DFT results

Formula & Case & Functional & Mean Zr charge state from Bader partitioning, positive for electron loss [e] & Mean O charge state from Bader partitioning, positive for electron loss [e] & Mean C charge state from Bader partitioning, positive for electron loss [e] \\
\hline
antiferroelectric orthorhombic (Pbca) ZrO2 doped with carbon at 3.12% of the anion sites and compensated by vacancies at 3.12% of the oxygen sites & no applied stress or strain, modeled with a Zr32C2O60 cell & r2SCAN+rVV10 & 2.65 & -1.35 & -1.92 \\